| Compound | Case | Theory | Remark | Result |
|---|---|---|---|---|
| OH-covered a-SiO₂ with 4.1 OH sites per nm² | reaction O-H* + SiH2I2 → O-SiHI2* + H2 (first ligand exchange), cell area 1.45 nm² | HSE06-D3(BJ)//r²SCAN+rVV10 | one patch of a glass that a learned potential made | lowest unoccupied orbital energy of the slab on the vacuum scale after the step, once any gaseous product has left -1.98 eV |
| hydrogen-covered Si(001) with a (2×1) reconstruction | reaction Si2Cl6(g) + H* → SiCl3* + SiHCl3(g) (exchange with a surface group; the two bonds swap partners) at a surface Ge atom next to Si, cell area 2.36 nm² | HSE06-D3(BJ)//r²SCAN+rVV10 | its k-points omit Γ, so the gap may be too wide | lowest unoccupied orbital energy of the slab on the vacuum scale after the step, once any gaseous product has left -3.36 eV |
| Ge(111) with a monolayer of H (one on each outermost Ge atom) | etch step (*Ge)3GeH + HBr(g) → (*Ge)3GeBr + H2(g) (HBr replacing H), cell area 1.25 nm² | HSE06-D3(BJ)//r²SCAN+rVV10 | its k-points omit Γ, so the gap may be too wide | lowest unoccupied orbital energy ε_LUMO of the slab relative to E_vac (post-step, any volatile product removed) -3.35 eV |
| hydrogen-covered Si(001) with a (2×1) reconstruction | reaction Ga(CH3)3(g) + H* → Ga(CH3)2* + CH4(g) (exchange with a surface group; the two bonds swap partners) at a surface Si atom, cell area 2.36 nm² | HSE06-D3(BJ)//r²SCAN+rVV10 | its k-points omit Γ, so the gap may be too wide | lowest unoccupied orbital energy of the slab on the vacuum scale after the step, once any gaseous product has left -3.09 eV |
| otherwise H-covered 4H-SiC(000-1) | reaction SiH3* + H* → SiH2* + H2(g) (elimination from an adsorbed fragment; the group's H leaves with the other site's H) at two neighbouring top atoms (C-SiH3 and C-H), 0.98 nm² cell | r²SCAN+rVV10 | its k-points omit Γ, so the gap may be too wide | lowest unoccupied orbital energy of the slab on the vacuum scale after the step, once any gaseous product has left -1.33 eV |
| β-Si₃N₄(0001) with 6.0 × 10¹⁴ NH₂/cm² and 6.0 × 10¹⁴ NH/cm² | etch step (*N)2(*NH)Si(OH) + HCl(g) → (*N)2(*NH)SiCl + H2O(g) (HCl replacing OH), cell area 1.50 nm² | HSE06-D3(BJ)//r²SCAN+rVV10 | - | lowest unoccupied orbital energy ε_LUMO of the slab relative to E_vac (post-step, any volatile product removed) -0.77 eV |
| OH-covered a-InGaZnO₄ with 6.9 OH sites per nm² | reaction O-H* + InCl3 → O-InCl2* + HCl (first ligand exchange), cell area 1.16 nm² | HSE06-D3(BJ)//r²SCAN+rVV10 | one patch of a glass that a learned potential made | lowest unoccupied orbital energy of the slab on the vacuum scale after the step, once any gaseous product has left -4.37 eV |
| otherwise H-covered AlN(0001)-2×2 with N adatoms | reaction NH2* + H* → NH3(g) (recombinative desorption) at an adatom and the nearest rest atom (N-H and Al-NH2), cell area 1.00 nm² | r²SCAN+rVV10 | its k-points omit Γ, so the gap may be too wide | lowest unoccupied orbital energy of the slab on the vacuum scale after the step, once any gaseous product has left -2.73 eV |